Simulation summary

| Compound | Space group | Case | Method | Remark | Result |
|---|---|---|---|---|---|
| GeO2(001) surface | C2/m, #12 | 19.6 Å film | AM05 | - | EA 5.71 eV |
| K2NiF4-type Ca2SiO4 | - | Mo-on-Si substitution, 1 in 5 | AK13 | - | net magnetic moment of the simulation cell (spin only) 2 μB; largest on-site spin moment 1.728 μB |
| HfNiSi3 | Cmmm, #65 | - | HSE06 | - | DOS within ~0.2 eV of EF 0.160 states/eV per atom |
| Mn3Sb | - | (111) film, about 9 Å thick, with Fe for the outermost Mn | PBEsol+DMFT | - | largest lasting magnetic moment of any d shell in the paramagnetic regime 2.389 μB; maximum equal-time d-shell moment 2.903 μB |
| BeZn2Hg2Te5 | Pm | - | r2SCAN | - | electron effective mass m* 0.08 m_e |
| ordered MgSn1.5Ge0.5O3 | Cm, #8 | - | SevenNet-l3i5 (machine-learned potential) | - | cell volume per atom 17.9 Å³ per atom |
| V2Ti2O7(010) surface | C2/m, #12 | 12.8 Å film | r2SCAN+D3(BJ)-ATM | doubtful: it includes the strain energy of another functional's geometry | γ_surf 1.35 J/m2 |
| MgPd4Sb | C2/m | - | PBEsol | - | DOS within ~0.4 eV of EF 0.394 states/eV per atom |